Calculated properties

Cr<sub>2</sub>Mn<sub>2</sub>Ir<sub>3</sub>Pt (#115) | r²SCAN | theoretical VBM–CBM gap 0.00 eV
Cr4B (Pmmm) | r²SCAN | ΔE<sub>f</sub> -0.11 eV per atom
AuSbS<sub>3</sub> (#12) | r2SCAN+rVV10 | theoretical density 5.76 g/cm^3 | energy above the lowest-energy combination of other phases 85 meV per atom | atomization energy per atom 3.28 eV per atom | total density of states (TDOS) at E<sub>F</sub> 0.08 per eV per atom
ZnGa2Sb2Te (Imm2) | HSE06 with spin-orbit coupling | minimum direct gap minus fundamental gap from HSE06 with spin-orbit coupling 0.00 eV | HSE06 energy gap without minus with spin-orbit interaction 0.24 eV
RaMn2N2 (I4/mmm) | r²SCAN | bulk modulus K 90 GPa
scheelite-type holmium chromate(V), double counting: following, kelvin: 600 | PBEsol+DMFT at 600 K, paramagnetic (remark: 4f levels left out; 4f moments left out) | DMFT band gap in the paramagnetic phase 0.0 eV | mass enhancement m*/m from DFT+DMFT 2.50 | coefficient of the T-linear electronic heat capacity per formula unit in DMFT 30.4 mJ/(mol K²) | maximum persistent local magnetic moment along one axis in the paramagnetic state (DMFT) 1.00 μ_B | largest instantaneous local magnetic moment along one axis from DMFT 1.80 μ_B
TaFeAl2 (Pnma) | r²SCAN | net magnetic moment μ 0.00 μ_B/atom
SrSi<sub>6</sub> (#63) | r²SCAN | shear modulus 54 GPa | Young's modulus (Y) 132 GPa
SrNbN2 (Pmmn) | r²SCAN | volume 15.1 A^3/atom
KTiS<sub>2</sub> (#166), (10-14) face | r²SCAN | E<sub>vac</sub> − E<sub>F</sub> 3.12 eV
MgFe2Ir4Al (P4mm) | r²SCAN | theoretical density 14.11 g/cm^3 | energy above the lowest-energy combination of other phases 24 meV per atom | atomization energy per atom 5.86 eV per atom | total density of states (TDOS) at E<sub>F</sub> 0.28 per eV per atom
AgTaSb<sub>2</sub>S<sub>6</sub> (#14) | r2SCAN+rVV10 | theoretical density 5.15 g/cm^3 | energy above the lowest-energy combination of other phases 64 meV per atom | atomization energy per atom 4.06 eV per atom